Simulation summary

Ra2CaCu2HgO6 (space group #123) / r²SCAN shifted to the HSE06 gap / refractive index extrapolated to infinite wavelength: 2.31 / clamped-ion dielectric permittivity ε(∞): 5.34 / n(589 nm): 2.70 / static electronic birefringence: 0.280 / birefringence (λ = 589 nm): 0.720 / energy at which direct absorption first reaches 1 per micrometre: 2.57 eV
La2CdGeO6 (space group #148) / r²SCAN shifted to the HSE06 gap / refractive index extrapolated to infinite wavelength: 2.06 / clamped-ion dielectric permittivity ε(∞): 4.26 / n(589 nm): 2.11 / static electronic birefringence: 0.070 / birefringence (λ = 589 nm): 0.074 / Abbe number: 37
(C4H6O2N2)(C4H4O4) (space group #2) / r²SCAN+rVV10 shifted to the HSE06 gap / refractive index extrapolated to infinite wavelength: 1.68 / clamped-ion dielectric permittivity ε(∞): 2.82 / n(589 nm): 1.71 / static electronic birefringence: 0.404 / birefringence (λ = 589 nm): 0.441 / Abbe number: 32
Ag2OF2 (space group #12) / r²SCAN shifted to the HSE06 gap / refractive index extrapolated to infinite wavelength: 2.09 / clamped-ion dielectric permittivity ε(∞): 4.35 / n(589 nm): 3.02 / static electronic birefringence: 0.519 / birefringence (λ = 589 nm): 2.307 / energy at which direct absorption first reaches 1 per micrometre: 1.79 eV